Simulation summary

formula	symmetry	system	theory	result
NiSi2 (nickel disilicide)	I4/mcm, no. 140	+2.4% biaxial strain in the (001) plane	DFT (LDA)	N(E) within ~0.2 eV of EF 0.349 states/eV per atom; strain energy Es 16.40 meV per atom; mean in-plane stress σ∥ (positive = tensile) 8.668 GPa
Sn3S5Se	P3m1, no. 156	-0.75% biaxial strain in the (0001) plane	DFT-PBEsol	harmonic mean of the directional hole effective masses 0.501 m0